DFT results

We ran HSE06 on N_{i}–Sc_{Ga} in GaN (gallium mononitride) (charge 0, spin 1/2, about C1 symmetry, nucleus: Ga with 4 N at 1.91 to 1.95 Å, 2.54 Å from the atom with the most spin) (remark: the isotropic part lacks core polarization) and found that its smallest-magnitude principal value of the ⁶⁹Ga hyperfine tensor is 154 MHz, its intermediate-magnitude principal value of the ⁶⁹Ga hyperfine tensor is 156 MHz and its largest-magnitude principal value of the ⁶⁹Ga hyperfine tensor is 210 MHz.